compound	symmetry	system	theory	volumetric mass density [g cm⁻³]	atomization energy per atom [eV atom⁻¹]	electronic density of states at the Fermi level N(E_F) [per eV per atom]
cubic RhAl	Pm3̄m, cubic	spin-restricted	r2SCAN	7.97	5.63	0.273